With r2SCAN (VASP), we obtain for substitutional Ge on the Ga sublattice at an anti-phase boundary on (110) in GaAs in F-43m, cubic (after lateral translation from the ideal structure, q = +1, ΔE = E(defect at fault) − E(defect in bulk)) (remark: not checked against measurements) a site energy at 0.9 Å from the fault center with 1 Ga and 3 As neighbors of -0.381 eV, an E_site at d = 3.0 Å from the fault center (next to 4 As) of 0.032 eV, an E_site at d = 5.0 Å from the fault center (next to 4 As) of -0.021 eV and an E_site at d = 7.0 Å from the fault center (next to 4 As) of 0.022 eV. With RPBE on rescaled PBEsol geometries, we obtain for the solute Cd on the (100) surface of Ni in Fm-3m (unreconstructed, with the step along [011], on the vicinal (9 -1 1) surface with terraces 11.0 Å wide, one Cd per 7.3 Å of step, relative to Cd in place of a top-layer Ni atom in the terrace's middle) (remark: not checked against measurements) an E_site (solute replacing Ni at the step edge) of -0.08 eV, a substitutional site energy at a surface-layer Ni position at the step bottom of 0.62 eV, a site energy as a step-attached adatom (extra Ni atom referenced to the bulk) of -0.15 eV and a terrace adatom site energy E_site (bulk reference for the extra host Ni atom) of 0.11 eV. With r2SCAN (VASP), we obtain for substitutional Sn on the Ga sublattice at an anti-phase boundary on (110) in GaSb in F-43m, cubic (+1 charge state, referenced to the corresponding site in the bulk) (remark: not checked against measurements) a site energy at 1.0 Å from the fault center with 1 Ga and 3 Sb neighbors of -0.184 eV, an E_site at d = 3.3 Å from the fault center (next to 4 Sb) of 0.015 eV and an E_site at d = 5.4 Å from the fault center (next to 4 Sb) of -0.004 eV. With r2SCAN (VASP), we obtain for substitutional Sb solute on the P site at a coherent (111) twin boundary in InP in F-43m, cubic (rotational twin, 0 charge state, energy at its bulk site set to zero) (remark: not checked against measurements) a segregation energy in a hexagonally stacked layer 1.3 Å from the fault centre towards the cation face of -0.004 eV, a site energy at 2.1 Å from the fault center toward the anion face (cubic stacking) of -0.001 eV, a site energy at 4.7 Å from the fault center toward the cation face (cubic stacking) of -0.001 eV and a site energy at 5.6 Å from the fault center toward the anion face (cubic stacking) of 0.000 eV. With r2SCAN (VASP), we obtain for V_P at the coherent (111) twin interface in GaP in F-43m, cubic (rotational twin, +1 charge state, energy zero at its bulk site on the lower-energy side of the polar interface) (remark: not checked against measurements; uncertain by about 0.005 eV from the potential step across the fault) a segregation energy in a hexagonally stacked layer 1.2 Å from the fault centre towards the cation face of -0.014 eV, a site energy at 2.0 Å from the fault center toward the anion face (cubic stacking) of -0.049 eV, a site energy at 4.3 Å from the fault center toward the cation face (cubic stacking) of 0.013 eV, a site energy at 5.1 Å from the fault center toward the anion face (cubic stacking) of 0.002 eV and a site energy at 7.5 Å from the fault center toward the cation face (cubic stacking) of 0.004 eV. Calculations on substitutional Rh solute on the Al site at a coherent (111) twin boundary in Al in Fm-3m, cubic (bulk site taken as the zero of energy) with r2SCAN (VASP) (remark: not checked against measurements) yield a site energy ΔE in a hexagonal (ABA) stacking environment, 0.0 Å from the central plane of the planar defect of 0.015 eV, a segregation energy in a cubic-stacked layer 2.3 Å from the fault centre of 0.149 eV, a segregation energy in a cubic-stacked layer 4.6 Å from the fault centre of -0.021 eV and a segregation energy in a cubic-stacked layer 6.9 Å from the fault centre of 0.013 eV. With HSE06 on r2SCAN geometries (VASP), we obtain for B_Si at the (111) extrinsic stacking fault in Si in Fd-3m, cubic (charge 0, carrier retained (heavily doped case), bulk site taken as zero) (remark: not checked against measurements; the cell has little or no gap) a segregation energy in a cubic-stacked layer 1.2 Å from the fault centre of -0.049 eV and a site energy ΔE in a hexagonal (ABA) stacking environment, 2.0 Å from the central plane of the planar defect of -0.021 eV. With r2SCAN (VASP), we obtain for substitutional Sc on the Ru site at the (111) intrinsic stacking fault in Ru in Fm-3m, cubic (bulk site taken as the zero of energy) (remark: not checked against measurements) a site energy ΔE in a hexagonal (ABA) stacking environment, 1.1 Å from the central plane of the planar defect of 0.455 eV, a segregation energy in a cubic-stacked layer 3.2 Å from the fault centre of 0.075 eV, a segregation energy in a cubic-stacked layer 5.4 Å from the fault centre of -0.113 eV and a segregation energy in a cubic-stacked layer 9.8 Å from the fault centre of -0.021 eV. Calculations on S on As's site at the intrinsic stacking fault on (111) in InAs in F-43m (charge +1, relative to its site in the bulk on the polar fault's lower-energy side) with HSE06 on r2SCAN geometries (VASP) (remark: not checked against measurements; uncertain by about 0.005 eV from the potential step across the fault) yield a relative energy of the site in a hexagonally stacked layer 0.4 Å from the fault centre towards the anion-terminated face of -0.001 eV and a segregation energy in a hexagonally stacked layer 3.1 Å from the fault centre towards the cation face of -0.010 eV. With HSE06 on r2SCAN geometries (VASP), we obtain for Sb on Si's site at the quadruple Shockley stacking fault (4,4) on (0001) in SiC in P63mc (4H polytype, Zhdanov numbers counted towards the Si face, charge +1, relative to its hexagonal site in the bulk on the polar fault's lower-energy side) (remark: not checked against measurements; uncertain by about 0.01 eV from the potential step across the fault) a relative energy of the site in a hexagonally stacked layer 0.9 Å from the fault centre towards the anion-terminated face of 0.130 eV, a site energy at 1.6 Å from the fault center toward the cation face (cubic stacking) of 0.146 eV and a site energy at 3.5 Å from the fault center toward the anion face (cubic stacking) of 0.118 eV. Calculations on the solute element Cd at the (111)-oriented free surface of Pd in Fm-3m, cubic (unreconstructed vicinal (332) surface, close-packed B-type steps (triangular microfacet), terrace width 12.7 Å, one Cd per 8.2 Å of step length, relative to Cd substituting for a surface Pd atom at the terrace center) with RPBE on rescaled PBEsol geometries (remark: not checked against measurements) yield an E_site (solute replacing Pd at the step edge) of -0.15 eV, a substitutional site energy at a surface-layer Pd position at the step bottom of 0.16 eV, a site energy as a step-attached adatom (extra Pd atom referenced to the bulk) of 0.11 eV and a terrace adatom site energy E_site (bulk reference for the extra host Pd atom) of 0.60 eV. Calculations on substitutional Sn solute on the Ge site at a coherent (111) twin boundary in Ge in Fd-3m, cubic (0 charge state, referenced to the corresponding site in the bulk) with PBEsol on rescaled r2SCAN geometries (VASP) (remark: not checked against measurements) yield a site energy ΔE in a hexagonal (ABA) stacking environment, 1.2 Å from the central plane of the planar defect of -0.027 eV and a segregation energy in a cubic-stacked layer 2.1 Å from the fault centre of -0.012 eV. Calculations on Sc on Au's site at the intrinsic stacking fault on (111) in Au in Fm-3m (relative to its site in the bulk) with PBEsol on rescaled r2SCAN geometries (VASP) (remark: not checked against measurements) yield a site energy ΔE in a hexagonal (ABA) stacking environment, 1.2 Å from the central plane of the planar defect of 0.015 eV and a segregation energy in a cubic-stacked layer 3.6 Å from the fault centre of -0.008 eV. With r2SCAN (VASP), we obtain for substitutional Cd on the In site at the (111) intrinsic stacking fault in InSb in F-43m, cubic (charge state -1, relative to its bulk site on the lower-energy side of the polar fault) (remark: not checked against measurements; uncertain by about 0.005 eV from the potential step across the fault) a segregation energy in a hexagonally stacked layer 0.5 Å from the fault centre towards the cation face of 0.012 eV, a relative energy of the site in a hexagonally stacked layer 3.3 Å from the fault centre towards the anion-terminated face of -0.001 eV, a site energy at 4.3 Å from the fault center toward the cation face (cubic stacking) of 0.008 eV and a site energy at 7.1 Å from the fault center toward the anion face (cubic stacking) of -0.003 eV. With r2SCAN (VASP), we obtain for substitutional Be on the Ag site at the (111) intrinsic stacking fault in Ag in Fm-3m, cubic (bulk site taken as the zero of energy) (remark: not checked against measurements) a site energy ΔE in a hexagonal (ABA) stacking environment, 1.2 Å from the central plane of the planar defect of -0.005 eV, a segregation energy in a cubic-stacked layer 3.6 Å from the fault centre of 0.007 eV, a segregation energy in a cubic-stacked layer 5.9 Å from the fault centre of 0.003 eV and a segregation energy in a cubic-stacked layer 10.7 Å from the fault centre of 0.000 eV. With HSE06 on r2SCAN geometries (VASP), we obtain for Ge on B's site at the coherent twin boundary on (111) in BAs in F-43m (a rotation twin, charge +1, relative to its site in the bulk on the polar fault's lower-energy side) (remark: not checked against measurements; uncertain by about 0.005 eV from the potential step across the fault) a relative energy of the site in a hexagonally stacked layer 1.1 Å from the fault centre towards the anion-terminated face of -0.077 eV and a site energy at 1.7 Å from the fault center toward the cation face (cubic stacking) of 0.000 eV. With HSE06 on r2SCAN geometries (VASP), we obtain for substitutional As on the Sb site at the (111) intrinsic stacking fault in AlSb in F-43m, cubic (0 charge state, referenced to the corresponding site in the bulk) (remark: not checked against measurements) a relative energy of the site in a hexagonally stacked layer 0.5 Å from the fault centre towards the anion-terminated face of 0.015 eV, a segregation energy in a hexagonally stacked layer 3.1 Å from the fault centre towards the cation face of 0.011 eV and a site energy at 4.0 Å from the fault center toward the anion face (cubic stacking) of 0.005 eV.